1. strontium scandium bismuth oxide Sr2ScBiO6 (R-3): r2SCAN+D3(BJ)-ATM (remark: without LO-TO splitting) top zone-centre optical mode 722 cm⁻¹
2. ZrSnO4 (Cmmm): GGA-PBEsol (remark: without LO-TO splitting) top zone-centre optical mode 745 cm⁻¹
3. PbBrI (R-3m), +2% biaxial strain in the (0001) plane: LDA (remark: without LO-TO splitting) top zone-centre optical mode 135 cm⁻¹
4. Ca2AsPS6 (R3): MACE-MPA-0+D3(BJ) (machine-learned potential) (remark: without LO-TO splitting) top zone-centre optical mode 516 cm⁻¹